DFT results

Al4GaAs5 (I-4m2, #119), uniaxial strain ε = -1% along [110] / DFT-PBEsol / effective mass of electrons 0.32 m_e